Calculations on a Ge dangling bond (backed by two Si and one Ge) near the interface of SiO2 on relaxed Si0.25Ge0.75(001) (0.9 Å into the Si0.25Ge0.75 from interface 1, total charge 0, reaction: Ge• + H2O → Ge-OH + H) with HISS (remark: one path at one site in one model; the released atom ends up bonded, not free; not checked against measurements) yield an energy of the initial state relative to the neutral dangling bond alone and H2O in the gas of -0.07 eV and an energy of the transition state relative to the neutral dangling bond alone and H2O in the gas of 1.22 eV.